{"formula": "otherwise H-covered Si(110)", "case": "band of the symmetric stretch of H bonded to B and Ge (one mode per cell) at the reacting site after the step B2H6(g) → BH3* + BH3(g) (at two bonded surface atoms (bare Ge and bare Ge)), 1.3 nm² cell", "xc": "DFT-PBEsol", "remark": "not checked against measurements; the product may have lower forms; rough, from few k-points", "IR band intensity per simulation cell (sum over both field directions parallel to the surface) [km/mol]": 310}
{"formula": "GaAl3P4", "sg": "P-43m", "case": "Cr on the Al site, alloy with ordered site occupancies", "xc": "DD-RSH-CAM", "remark": "this method missed its lab check on levels", "0–0 transition energy for electron capture starting from charge state 0 [eV]": 1.35, "relaxation energy E_rel (electron capture, initial charge 0) [eV]": 0.25, "mean energy of the phonons coupled to electron capture by a center of charge 0 [meV]": 39, "lower bound on the Huang–Rhys factor S for electron capture in charge state 0": 6.5, "classical energy barrier to non-radiative electron capture by the defect in charge state 0 [eV]": 1.22, "Eem (radiative e⁻ capture, initial charge 0) [eV]": 1.10}